Computed values

formula  space group  case  functional  remark  result
Ca2Ge3O8  C2/m  -  DFT-LDA  doubtful  hole eff. mass (directional harmonic avg.) 2.371 m0
SrHN  I4mm  -  rev-vdW-DF2  -  hole eff. mass (directional harmonic avg.) 0.834 m0
RhInF6  C2/m  nanosheet, thickness of 3 layers  rVV10  doubtful  hole eff. mass (directional harmonic avg.) 5.291 m0
Pb6Te3SeS2  Pmmm  -  r2SCAN meta-GGA  doubtful  hole eff. mass (directional harmonic avg.) 0.118 m0
phosphonium bromide (PH4Br)  P4/nmm  -  r2SCAN+D3(BJ)  -  hole eff. mass (directional harmonic avg.) 2.388 m0
zirconium(IV) selenide (ZrSe2)  R-3m  nanosheet, 1 monolayer  r2SCAN+D3(BJ)-ATM  -  hole eff. mass (directional harmonic avg.) 0.201 m0
Ba4TeSe3  Im-3m  -  DFT (PBEsol)  -  hole eff. mass (directional harmonic avg.) 0.284 m0; Hill-averaged shear modulus G_H 20.77 GPa; VRH Young's modulus 53.47 GPa; maximum phonon frequency at Γ (simulation cell) 125.8 1/cm; ν (Hill average) 0.287; longitudinal wave velocity of the polycrystalline aggregate 3.404 km s⁻¹
Mo4WSe10  Cm  -  r2SCAN+SOC  -  hole eff. mass (directional harmonic avg.) 0.867 m0
Zn5Cd3O8  Pm  -  r2SCAN meta-GGA  -  hole eff. mass (directional harmonic avg.) 0.341 m0
CdSbO2F  P2_1/m  -  r2SCAN+D3(BJ)  -  hole eff. mass (directional harmonic avg.) 0.871 m0
AlIn3P2As2  Cmm2  -  DFT (PBEsol)  -  hole eff. mass (directional harmonic avg.) 0.136 m0
Ag2Pt4Se3S3  P3m1  -  r2SCAN meta-GGA  -  hole eff. mass (directional harmonic avg.) 0.772 m0; Hill-averaged shear modulus G_H 22.81 GPa; VRH Young's modulus 61.41 GPa; E_mix (ref. Pt2AgSe3 and Pt2AgS3, both P-3m1) 7.983 meV per atom; ν (Hill average) 0.346; longitudinal wave velocity of the polycrystalline aggregate 3.225 km s⁻¹
ZrBi2SrO6  R3  -  TASK  doubtful  hole eff. mass (directional harmonic avg.) 3.901 m0
Ag2Zn3MgF10  Cm  -  DFT-LDA  doubtful  hole eff. mass (directional harmonic avg.) 3.522 m0
CdI2-type silicon(IV) sulfide  -  nanosheet, thickness of 3 layers  r2SCAN+D3(BJ)  doubtful: two programs disagree under rVV10  hole eff. mass (directional harmonic avg.) 0.341 m0
Zn3Mg3S5Se  Cm  -  DFT (PBEsol)  -  hole eff. mass (directional harmonic avg.) 0.475 m0; Hill-averaged shear modulus G_H 23.45 GPa; VRH Young's modulus 62.81 GPa; ν (Hill average) 0.339; longitudinal wave velocity of the polycrystalline aggregate 5.410 km s⁻¹
Zn4HgS3Se2  Imm2  -  MS0  -  hole eff. mass (directional harmonic avg.) 0.322 m0
Ga2ZnMg3P2N8  P1  -  DFT (PBEsol)  -  hole eff. mass (directional harmonic avg.) 1.296 m0; Hill-averaged shear modulus G_H 88.27 GPa; VRH Young's modulus 225.9 GPa; maximum phonon frequency at Γ (simulation cell) 925.4 1/cm; E_mix (ref. Mg2GaPN4 and Zn2GaPN4, both Pmn21) -2.098 meV per atom; ν (Hill average) 0.280
InScN2  Pmc2_1  -  GAM  -  hole eff. mass (directional harmonic avg.) 1.914 m0; Hill-averaged shear modulus G_H 50.64 GPa; VRH Young's modulus 133.2 GPa; ν (Hill average) 0.315; longitudinal wave velocity of the polycrystalline aggregate 6.125 km s⁻¹; transverse elastic wave velocity in the polycrystal 3.183 km s⁻¹
Pd4Zr3P2As2  I-42m  -  rSCAN  -  hole eff. mass (directional harmonic avg.) 0.307 m0
Ga2SeS  Imm2  -  r2SCAN meta-GGA  -  hole eff. mass (directional harmonic avg.) 0.409 m0
Po2SO3  Pn-3m  -  v2-sregTM  -  hole eff. mass (directional harmonic avg.) 0.928 m0
Au2CaGeS2Se2  C2  -  DFT (PBEsol)  -  hole eff. mass (directional harmonic avg.) 0.570 m0
BiSc2SbSe6  Cm  -  HLE17  -  hole eff. mass (directional harmonic avg.) 0.737 m0
Li2HfZr3N6  Cm  -  DFT (PBEsol)  doubtful: it relaxed to a cell whose proportions differ from the given one's by over 8%  hole eff. mass (directional harmonic avg.) 0.761 m0; E_mix (ref. LiHf2N3 and LiZr2N3, both P-3m1) 0.370 meV per atom
CoCs2SeSF  P3m1  -  r2SCAN meta-GGA  doubtful  hole eff. mass (directional harmonic avg.) 2.890 m0
Ba4N2ClI  C2/m  -  HSE06 hybrid DFT  doubtful  hole eff. mass (directional harmonic avg.) 1.653 m0
In2ZnAg2S5  Cm  -  r2SCAN meta-GGA  -  hole eff. mass (directional harmonic avg.) 0.766 m0
Bi7ScO4S8  I4mm  -  rev-vdW-DF2  -  hole eff. mass (directional harmonic avg.) 0.238 m0; E_mix (ref. Bi2OS2 and Sc2OS2, both P4/nmm) -3.584 meV per atom
NaK2Cs3P3H3  R3  -  DFT (PBEsol)  doubtful  hole eff. mass (directional harmonic avg.) 1.388 m0
Ga2Co4Nb4SbAs  I-4  -  r2SCAN meta-GGA  -  hole eff. mass (directional harmonic avg.) 0.465 m0; E_mix (ref. Nb2Co2GaSb and Nb2Co2GaAs, both I-42d) 9.638 meV per atom
YNaRbCsCl6  F-43m  -  DFT-LDA  doubtful  hole eff. mass (directional harmonic avg.) 1.517 m0